Computed values

| crystal | space group | case | theory | remark | substitution energy [eV] |
|---|---|---|---|---|---|
| squaric acid (C2HO2) | - | Br substituting for O (Br_O) (site 4 of 4), on 1 of 16 sublattice sites | rev-vdW-DF2 | - | 3.94 |
| Sn3Ge3Si2 | Pmm2 | As substituting for Si (As_Si) (next to 2 Ge and 2 Sn), on 1 of 8 sublattice sites | HSE06 | doubtful | 0.20 |
| Pd6HfSc | P4/mmm | Ni substituting for Pd (Ni_Pd) (next to 4 Hf and 8 Pd), on 1 of 24 sublattice sites | MACE-MPA-0 (machine-learned potential) | - | 0.62 |
| FeCo | P-6m2 | Ni substituting for Fe (Ni_Fe), on 1 of 18 sublattice sites | GGA-PBEsol | doubtful: it relaxed to a cell whose proportions differ from the given one's by over 8% | -0.41 |
| trigonal InSiTe<sub>3</sub> | P-31m | Er substitutional on In, sublattice concentration 1/6 | PET-OMat-S+D3(BJ) (machine-learned potential) | - | -2.66 |
| Sb8Se3 | C2/m | S substituting for Se (S_Se) (3-fold site), on 1 of 9 sublattice sites | rVV10 | - | -0.09 |
| Al2CdTe4 | P-42m | Zn substituting for Al (Zn_Al), on 1 of 8 sublattice sites | MACE-MPA-0 (machine-learned potential) | - | 0.27 |
| PdTa | P4/nmm | Ca substituting for Pd (Ca_Pd), on 1 of 16 sublattice sites | PET-OMat-S (machine-learned potential) | - | 2.74 |
| Hf2ZnCaN4 | Cmcm | In substituting for Zn (In_Zn), on 1 of 4 sublattice sites | HSE06 | doubtful: it includes the strain energy of another functional's geometry | 2.69 |
| V3P | Pm-3n | Se substituting for P, 1 in 8 | GGA-PBEsol | - | 1.38 |
| SnNi2 | P63/mmc | Pd substituting for Ni (Pd_Ni) (11-fold site), on 1 of 24 sublattice sites | r2SCAN+rVV10 | doubtful: it includes the strain energy of another functional's geometry | -0.14 |
| RbCl | R3m | Br substituting for Cl (site 2 of 2), 1 in 14 | r2SCAN+D4 | - | 0.33 |
| AlZn2Sr4Si5 | P-6m2 | Ag substituting for Zn (Ag_Zn), on 1 of 6 sublattice sites | r²SCAN | doubtful: the cells may differ in a second way, such as a distortion that only some of them made, so their differences needn't come from the stated change | 0.38 |
| ScAgGa | P31m | Cu substituting for Ag (next to 3 Ga and 6 Sc), 1 in 9 | BEEF-vdW | - | -0.23 |
| Ir2CaSrSi2 | P4mm | Co substituting for Ir (Co_Ir), on 1 of 8 sublattice sites | r2SCAN-L | doubtful: it includes the strain energy of another functional's geometry | 0.92 |
| Sn4Au3Sr2Ge | C222 | Pt substituting for Au (Pt_Au) (5-fold site), on 1 of 9 sublattice sites | OFR2 | doubtful: it includes the strain energy of another functional's geometry | -0.81 |
| Cu4Nb5Si4 | I4/m | Ag substituting for Cu (Ag_Cu), on 1 of 12 sublattice sites | WC | doubtful: it includes the strain energy of another functional's geometry | 0.97 |
| D03 triiron aluminide | - | Zr substituting for Al (Zr_Al), on 1 of 8 sublattice sites | GGA-PBEsol | - | 1.03 |
| Nb2Mo2S3Se5 | P3m1 | As substituting for Se (site 2 of 5), 1 in 15 | PET-OMat-S (machine-learned potential) | doubtful: it includes the strain energy of another functional's geometry | 1.14 |
| KS (dipotassium disulfide) | P-62m | Se substituting for S (Se_S) (site 1 of 2), on 1 of 18 sublattice sites | SevenNet-0 (machine-learned potential) | - | 0.00 |
| GaAu2PdSc4 | R-3m | In substituting for Ga (In_Ga), on 1 of 4 sublattice sites | HSE06 | - | 0.38 |
| Al2Ga2Rh3 | R-3m | Zn substituting for Al (Zn_Al), on 1 of 8 sublattice sites | r²SCAN | - | 1.13 |
| Sb2S3 (antimony trisulfide) | P-1 | Ge substituting for Sb (Ge_Sb) (site 3 of 4), on 1 of 16 sublattice sites | r2SCAN+D3(BJ) | doubtful: a missing or small moment may come from starting with too little spin, or none | 0.99 |
| rhombohedral Al8Mn5 | - | Ta substituting for Mn (Ta_Mn) (next to 7 Al and 5 Mn), on 1 of 10 sublattice sites | r²SCAN | - | 0.19 |